DFT results

H_i point defect near the interface of a-HfO2 on a-Al2O3 (depth of 1.9 Å in amorphous Al2O3 from interface 2, 1 O neighbor(s) in charge state +1, 2 Hf neighbor(s) in charge state -1) was studied in HISS (remark: one site in one model; its depth differs with its charge; the same calculation in HSE06 missed its lab check), where its transition level above valence band of amorphous HfO2 (+1/-1) equals 4.02 eV.
O-deficient site (V_O) with added H close to the a-HfO2/a-SiO2 interface (d_int = 1.2 Å (in a-HfO2, from interface #1)) was studied in TASK (remark: one site in one model; a metastable level in HSE06; the passivant doesn't stay bonded at the defect; includes a wider rearrangement of the stack; the same calculation in HSE06 missed its lab check), where its transition level above valence band of amorphous HfO2 (+3/+2) equals 4.24 eV.